{"compound": "α-Al2O3", "space_group": "R-3c", "system": "Mg on Al's site next to interstitial H, charge +2, C1 symmetry, atom: the defect's H, with 1 O as neighbours", "method": "r²SCAN", "distance H···O (to the nearest acceptor that the O-H faces) [Å]": 1.69, "distance O···O (to the nearest acceptor that the O-H faces) [Å]": 2.68, "angle O-H···O (to the nearest acceptor that the O-H faces) [degrees]": 171}
{"compound": "ZrHfO4", "space_group": "No. 7", "system": "(V_Hf–H_i) defect complex, polar orthorhombic phase, Hf and Zr in alternate (001) planes, charge -3, C1 symmetry, atom: the defect's H, with 1 O as neighbours", "method": "r²SCAN", "distance H···O (to the nearest acceptor that the O-H faces) [Å]": 2.36, "distance O···O (to the nearest acceptor that the O-H faces) [Å]": 2.75, "angle O-H···O (to the nearest acceptor that the O-H faces) [degrees]": 103}
{"compound": "α-quartz SiO2", "space_group": "No. 154", "system": "(H_i–O_i) defect complex, charge 0, C1 symmetry, atom: the defect's H, with 1 O as neighbours", "method": "r²SCAN", "distance H···O (to the nearest acceptor that the O-H faces) [Å]": 1.9, "distance O···O (to the nearest acceptor that the O-H faces) [Å]": 2.84, "angle O-H···O (to the nearest acceptor that the O-H faces) [degrees]": 160}
{"compound": "monoclinic ZrO2", "system": "(Sr_Zr–H_i) defect complex, charge -1, C1 symmetry, atom: the defect's H, with 1 O and 2 Zr as neighbours", "method": "r²SCAN", "remark": "the structure may be metastable in r2SCAN", "distance H···O (to the nearest acceptor that the O-H faces) [Å]": 1.8, "distance O···O (to the nearest acceptor that the O-H faces) [Å]": 2.55, "angle O-H···O (to the nearest acceptor that the O-H faces) [degrees]": 131}